| crystal | space group | case | observed | method | result |
|---|---|---|---|---|---|
| Nb$_{12}$MoAl$_{3}$ intermetallic | Pmmm, #47 | neutral Al vacancy (site 1 of 2), 32 atoms/cell | - | HISS | density of electronic states g(E) within roughly 0.4 eV on either side of the Fermi level 0.764 states/eV per atom |
| UCo$_{3}$ intermetallic | C2/m, #12 | Rh incorporated on the Co sublattice (site 1 of 3), 1-in-27 replacement | - | GGA-PBEsol | density of electronic states g(E) within roughly 0.4 eV on either side of the Fermi level 1.635 states/eV per atom |
| CoNi | P-6m2 | - | CoNi (Fm-3m): ordered moment 1.8 μB (for Co, neutron diffraction) | r²SCAN | density of electronic states g(E) within roughly 0.4 eV on either side of the Fermi level 0.917 states/eV per atom; DOS spin polarization near E$_{F}$ -70.65 %; largest local spin magnetic moment μ$_{spin}$ 1.944 Bohr magnetons |
| VRh3 | Pm-3m | Sn substituting for V, 1 in 8 | - | r²SCAN+SOC | density of electronic states g(E) within roughly 0.4 eV on either side of the Fermi level 0.687 states/eV per atom |
| La$_{6}$Sb$_{2}$AsTe$_{3}$ | P$\bar{1}$, #2 | Y incorporated on the La sublattice (next to 2 As, 1 Sb and 3 Te), 1-in-18 replacement | - | r²SCAN | density of electronic states g(E) within roughly 0.4 eV on either side of the Fermi level 0.434 states/eV per atom |
| yttrium iridium gallium germanide Y$_{2}$Ir$_{4}$GaGe$_{3}$ | P$\bar{4}$m2, #115 | neutral Ga-on-Ir antisite (site 2 of 3), 30 atoms/cell | - | HSE06 | density of electronic states g(E) within roughly 0.4 eV on either side of the Fermi level 0.418 states/eV per atom |
| Sc$_{4}$Sb$_{2}$PS | P2/m, #10 | neutral Sc-on-Sb antisite (site 1 of 2), 32 atoms/cell | - | GGA-PBEsol | density of electronic states g(E) within roughly 0.4 eV on either side of the Fermi level 0.547 states/eV per atom |
| titanium molybdenum nitride Ti$_{2}$Mo$_{2}$N$_{3}$ | I4/mmm, #139 | neutral N vacancy (next to 4 Mo and 2 Ti), 35 atoms/cell | - | r²SCAN+SOC | density of electronic states g(E) within roughly 0.4 eV on either side of the Fermi level 0.461 states/eV per atom |
| Al | I4/mmm, #139 | Pb substitutional, 1-in-36 replacement | - | r²SCAN | density of electronic states g(E) within roughly 0.4 eV on either side of the Fermi level 0.362 states/eV per atom |
| strontium calcium ruthenium oxide Sr$_{2}$CaRuO$_{6}$ | P2$_{1}$/c, #14 | - | - | r²SCAN+D3(BJ) | density of electronic states g(E) within roughly 0.4 eV on either side of the Fermi level 0.330 states/eV per atom; DOS spin polarization near E$_{F}$ 98.61 %; largest local spin magnetic moment μ$_{spin}$ 1.229 Bohr magnetons |
| calcium cobalt oxide Ca$_{2}$Co$_{3}$O$_{8}$ | C2/m, #12 | F incorporated on the O sublattice (site 1 of 3), 1-in-16 replacement | - | GGA-PBEsol | density of electronic states g(E) within roughly 0.4 eV on either side of the Fermi level 0.494 states/eV per atom; DOS spin polarization near E$_{F}$ -53.61 %; cell spin magnetic moment 4.999 Bohr magnetons; largest local spin magnetic moment μ$_{spin}$ 0.682 Bohr magnetons |
| Y$_{6}$PdIn$_{2}$ intermetallic | P$\bar{6}$2m, #189 | neutral B interstitial defect, 27 atoms/cell | - | GGA-PBEsol | density of electronic states g(E) within roughly 0.4 eV on either side of the Fermi level 1.187 states/eV per atom |